DFT results

DFT (r2SCAN) predicts that PtCu3 (space group Pm-3m) (+2.4% biaxial strain in the (001) plane, other dimensions held) has an electronic DOS in a window of about ±0.2 eV centered on the Fermi energy of 0.451 states/eV per atom, an avg. Fermi velocity vF of 5.934 10⁵ m/s, an E_strained − E_unstrained of 16.76 meV/atom and a direction-averaged in-plane stress σip (positive for tension) of 8.424 GPa.